Computed values

We ran DFT-PBEsol on MgScCu intermetallic (space group Cmcm, #63) (with the lattice vectors of MgScPt) and found that its λep is 0.412 and its average distance an electron travels between collisions at 300 K is 5.200 nm. We ran r2SCAN+SOC on Fr2BaPbF6 (space group R3) and found that its mean atomic volume is 24.0 Å³/atom. When Ga₄AlNPAs₃ (space group Cm, #8) is calculated with DFT-r2SCAN, the calculated energy band gap is 0.50 eV. When CuNb2S5O (space group P1) (+3% uniaxial strain along [010]) is calculated with DFT-r2SCAN, the lattice parameter a is 4.951 angstrom, the cell length b is 6.219 angstrom, the cell length c is 7.430 angstrom, the crystallographic density Dx is 3.637 g cm⁻³, the mean nearest-neighbour (NN) spacing is 2.167 angstrom and the d_max from O to its first coordination shell is 2.029 angstrom. We ran r2SCAN+rVV10 on calcium gold boride (CaAuB) (space group P-6m2, #187) (with the lattice vectors of CaIrB) and found that its near-Fermi-level density of states (DOS, window half-width ≈ 0.2 eV) is 0.548 states/eV per atom. When W₂SiC (space group Imm2, #44) is calculated with OFR2, the near-Fermi-level density of states (DOS, window half-width ≈ 0.4 eV) is 0.282 states/eV per atom and the energy of mixing ΔE_mix (reference states: WC and WSi, both in space group P-6m2) is 386.2 meV per atom. We ran DFT-PBEsol on cadmium gallium nitride (Cd₆Ga₂N) (space group Fm-3m, #225) and found that its near-Fermi-level density of states (DOS, window half-width ≈ 0.2 eV) is 0.365 states/eV per atom. When scandium gallium aluminum nitride (ScGa₂AlN₄) (space group P-42m, #111) (biaxial ε∥ = -2.4%, (100) plane) is calculated with PBE0, the calculated minimum direct band gap is 4.894 eV. When HgZn4SeTe4 (space group Cm) (+1.5% biaxial strain in the (001) plane) is calculated with PET-OMAD-S (machine-learned potential), the E(ε) − E(0) is 2.359 meV per atom and the mean biaxial stress (tension positive) is 0.878 GPa. We ran GW (G0W0 from HSE06) on Al₂PAs (space group I-42d, #122) and found that its calculated energy band gap is 2.48 eV. When HfCdZn intermetallic (space group P4/nmm, #129) is calculated with OFR2, the mean atomic volume is 18.5 Å³/atom. When Nb₃Au intermetallic (space group P4/mmm, #123) is calculated with DFT-PBEsol, the near-Fermi-level density of states (DOS, window half-width ≈ 0.2 eV) is 0.932 states/eV per atom, the mean magnitude of the group velocity on the Fermi surface is 3.673 10⁵ m/s, the isotropic shear modulus μ (Hill approximation) is 54.16 GPa, the VRH-averaged elastic modulus E is 148.5 GPa, the elastic modulus C11 is 261.4 GPa and the elastic modulus C12 is 169.1 GPa. We ran DD-r2SCANH on KNa₂PS₄ (space group I-42m, #121) and found that its calculated energy band gap is 4.97 eV. We ran AM05 on TaAg intermetallic (space group P4/mmm, #123) and found that its mean atomic volume is 16.8 Å³/atom. We ran DFT-r2SCAN on potassium copper silver carbide (K₃Cu₂AgC₆) (space group C2/m, #12) and found that its crystallographic density Dx is 2.573 g cm⁻³, its mean nearest-neighbour (NN) spacing is 1.858 angstrom, its lattice parameter a is 11.74 angstrom, its cell length b is 6.020 angstrom, its cell length c is 7.847 angstrom and its conventional-cell β is 99.02 °. We ran PBEsol+DMFT on cobalt silicide (Co₂Si₃) (space group P-3m1, #164) and found that its largest lasting magnetic moment of any d shell in the paramagnetic regime is 0.060 Bohr magnetons, its maximum instantaneous local moment of a d shell is 1.289 Bohr magnetons and its quasiparticle mass enhancement factor m*/mb is 1.167. We ran evGW0@r2SCAN on KHO (space group Cmc2₁, #36) and found that its calculated minimum direct band gap is 7.189 eV. We ran mTASK on Mg₂SiGeAs₄ (space group I-4, #82) and found that its effective mass of electrons is 0.56 m_e. When GaAl₃PBi₃ (space group Cm, #8) is calculated with DFT-r2SCAN, the mean atomic volume is 28.8 Å³/atom. We ran PET-OMAD-S (machine-learned potential) on strontium copper arsenide (SrCuAs) (space group P6₃/mmc, #194) and found that its mean atomic volume is 21.7 Å³/atom. When CsInO2 (space group R3m) is calculated with PET-OMAD-S+D3(BJ) (machine-learned potential), the elastic modulus C44 is 18.91 GPa, the Poisson's ratio νH in the Hill approximation is 0.318, the longitudinal wave velocity of the polycrystalline aggregate is 4.565 km/s, the transverse acoustic velocity vT in polycrystalline form is 2.357 km/s and the elastic Debye temperature θD is 309.8 K. When Pb₇S₅Se₂ (space group R3m, #160) is calculated with DFT-r2SCAN, the mean atomic volume is 29.9 Å³/atom. When wurtzite-derived MoZn₃N₄ ((001) in-plane biaxial strain of -3%, no out-of-plane cell relaxation) is calculated with DFT-PBEsol, the mean biaxial stress (tension positive) is -12.45 GPa. When TeO2 (space group Fdd2) (+2% uniaxial strain along [010], other dimensions held) is calculated with DFT-PBEsol (remark: doubtful: two programs disagree under PBEsol), the calculated energy band gap is 3.32 eV. In experiments on unstrained TeO2 (α, P41212), the optical gap is 3.75 eV. When B20 cobalt monogermanide is calculated with MACE-MPA-0 (machine-learned potential) (remark: without LO-TO splitting), the highest phonon wavenumber at q = 0 (without LO–TO splitting) is 277 cm-1. When ScHfO (space group P4/nmm) is calculated with DFT-PBEsol (remark: without LO-TO splitting), the highest phonon wavenumber at q = 0 (without LO–TO splitting) is 438 cm-1. We ran rev-vdW-DF2 on hafnium platinum sulfide (HfPt₂S₆) (space group R-3, #148) and found that its calculated energy band gap is 1.19 eV. When Ti6SiAs (space group Pm-3) is calculated with DFT-PBEsol, the enthalpy of formation is -0.54 eV/atom. We ran mBEEF on CoGe₂ (cobalt digermanide) (space group I4/mcm, #140) (remark: doubtful: it includes the strain energy of another functional's geometry) and found that its enthalpy of formation is -0.11 eV/atom. When CsLaS2 (space group P63/mmc) (on the lattice of CsTbS2) is calculated with HISS, the calculated minimum direct band gap is 3.638 eV. We ran DFT-PBEsol on Ti₂Ag intermetallic (space group I4/mmm, #139) and found that its mean atomic volume is 16.6 Å³/atom. We ran MACE-MPA-0 (machine-learned potential) on YP5 (space group P21/m) (+1.6% uniaxial strain along [010], other dimensions held) and found that its E(ε) − E(0) is 2.192 meV per atom and its longitudinal stress in uniaxial tension (+) or compression (−) is 2.104 GPa.